DFT results

| crystal | theory | remark | log10(k$_f$/s⁻¹) at 200 °C | log10(k$_f$/s⁻¹) at 300 °C | log10(k$_f$/s⁻¹) at 400 °C | base-10 logarithm of the per-site reverse rate constant in s⁻¹ at 300 °C and unit coverages | log10 of the reactive sticking coefficient at 300 °C |
|---|---|---|---|---|---|---|---|
| decomposition of surface-bound BH$_2$F to surface-bound BH$_2$ and fluorine adatom on Mo(321) | harmonic transition-state theory on r2SCAN+rVV10//rev-vdW-DF2 | the same calculation in rev-vdW-DF2 missed its lab check on barriers | 10.5 | 10.9 | 11.2 | -1.9 | 0.0 |